Calculated properties

orthorhombic HfZr2CoNi2Al3 (Amm2), ε_biax = +1% in the (001) plane; SOGGA; calculated electronic band gap: 0.00 eV
rhombohedral AgNCO (R3m); r²SCAN; calculated electronic band gap: 2.17 eV
rhombohedral Sc6MnZnN2 (R32); r²SCAN; calculated electronic band gap: 0.00 eV
USnO4 (I41/amd); HSE; calculated electronic band gap: 1.11 eV
ordered InSbS0.5Te2.5, 2D form, cell parameters taken from Bi2Sb2STe5; HSE; calculated electronic band gap: 0.24 eV
tetragonal SrZn6 (P4/mmm); GGA-PBEsol; calculated electronic band gap: 0.00 eV
tetragonal CdCoO2 (P4/nmm); r²SCAN (remark: not the ground state); calculated electronic band gap: 0.00 eV
PbIBr2 (C2/m); TASK; calculated electronic band gap: 1.30 eV